First-principles data

When monoclinic MnO6Pb2Te (C2/m, #12) is calculated with r2SCAN+U, the max. atomic moment is 4.21 Bohr magnetons, the μ_0M_s is 0.00 T and the FM stabilisation energy against the most favourable competing order is -27 meV per magnetic atom.

When HfMoN2 (Pnma) is calculated with r2SCAN meta-GGA, the equilibrium crystal shape (ECS) elongation is 1.03, the flatness of the Wulff construction is 1.04, the surface area fraction of the dominant form on the equilibrium crystal shape is 30 %, the mean surface energy of the equilibrium morphology is 2.074 J/m2, the formation energy at a particle size of 5 nm is -1.082 eV/atom and the sphericity Ψ of the equilibrium particle shape is 0.95.

We ran HSE06 hybrid DFT on Ca3UO6 (R-3) and found that its calculated energy gap is 4.24 eV.

When tetragonal scandium disilicide (ScSi2) (I41/amd, #141) is calculated with r2SCAN meta-GGA, the compression modulus is 93 GPa.

When Na3Pd4H9 (R-3m) is calculated with r2SCAN meta-GGA, the E_form is -0.25 eV/atom.

When Ba4Hf3TiO12 (Im-3m) is calculated with r2SCAN+rVV10, the rigidity modulus is 114 GPa and the Young's modulus is 282 GPa.

We ran r2SCAN meta-GGA on hexagonal MnTa2V3 (P63/mmc, #194) and found that its theoretical density is 10.92 g/cm³, its energy above the convex hull of competing phases is 21 meV/atom, its cohesion energy is 5.70 eV/atom and its electronic density of states at the Fermi level N(E_F) is 0.41 per eV per atom.

We ran r2SCAN+rVV10 on orthorhombic AgGaSe3Zn (C222, #21) and found that its rigidity modulus is 20 GPa and its Young's modulus is 54 GPa.

We ran r2SCAN meta-GGA on a neutral Bi-site vacancy in mullite-type Bi2Ga4O9 (Bi-rich) and found that its E_f is 6.61 eV.

We ran r2SCAN meta-GGA on benitoite-type BaO9Si4 (remark: with most of the surface rearranged) and found that its equilibrium crystal shape (ECS) elongation is 1, its flatness of the Wulff construction is 1.08, its surface area fraction of the dominant form on the equilibrium crystal shape is 74 %, its mean surface energy of the equilibrium morphology is 1.192 J/m2, its formation energy at a particle size of 5 nm is -2.981 eV/atom and its sphericity Ψ of the equilibrium particle shape is 0.92.

When triclinic Ag8As8BeO32Sr7 (P1, #1) is calculated with HSE06 hybrid DFT, the magnetic moment per atom is 0.00 μB/atom.

We ran r2SCAN meta-GGA on Si at an interstitial site in tetragonal Ge2Sc3 (P4/mbm, #127) (remark: with a doubt in its output) and found that its binding energy (BE) of one additional Si atom is -0.69 eV.

When rhombohedral indium(I) sulfide (In2S) (R-3m, #166) is calculated with r2SCAN+rVV10, the theoretical density is 5.89 g/cm³, the energy above the convex hull of competing phases is 84 meV/atom, the cohesion energy is 3.18 eV/atom and the electronic density of states at the Fermi level N(E_F) is 0.29 per eV per atom. In experiments on In2S (phase not stated), the density is 5.87 g/cm³.

When a (112)-oriented surface of tetragonal silver indium telluride (AgInTe2) (P-4m2, #115) is calculated with r2SCAN+rVV10, the surface energy is 0.38 J/m2.

When the (100) surface of Co3AgN (Pm-3m) is calculated with r2SCAN meta-GGA, the surface energy is 1.79 J/m2.

When Cr on Mg's site in Mg6Se5S (C2/m) is calculated with the study of a defect in HSE06 (with r2SCAN's lattice and size correction), the HSE06 donor ionization energy is 1.44 eV, the acceptor transition level of the defect above the valence band maximum (HSE06) is 2.53 eV and the deepest defect energy level above the VBM or below the CBM, whichever is closer (DFT-HSE06) is 1.33 eV.

We ran HSE06 hybrid DFT on PrBi2AuO4 (P4/mmm) (remark: 4f levels left out) and found that its calculated minimum direct band gap is 1.18 eV and its calculated E_gap with SO coupling is 1.06 eV.

When the tetragonal GePt8(301) surface (I4/mmm, #139) is calculated with BEEF-vdW, on RPBE's structures, the E_ads of CO (BEEF-vdW) is -1.50 eV.

When monoclinic HfN4U3 (P2/c, #13) is calculated with r2SCAN meta-GGA, the E_form is -1.62 eV/atom.

When Ti2Al3C4 (P63/mmc) is calculated with r2SCAN meta-GGA, the magnetic moment per atom is 0.00 μB/atom.

When Lu7Ru2Te2 (Imm2) is calculated with r2SCAN meta-GGA, the rigidity modulus is 36 GPa and the Young's modulus is 92 GPa.

When tetragonal CuInSe4Sn (I-4, #82) is calculated with r2SCAN+rVV10, the mean atomic volume is 26.3 Å³ per atom.

When Ag16BiIn15Se16S16 (C2) is calculated with HSEsol, the E_form is -0.51 eV/atom.

We ran r2SCAN+rVV10 on the hexagonal GaGeSr(11-28) surface (P63/mmc, #194) and found that its surface energy is 0.84 J/m2.